According to GGA-PBEsol, CuCo6Ni (Pm, monoclinic) (remark: doubtful) has a density of states within about 0.2 eV of the Fermi level of 1.125 states/eV per atom.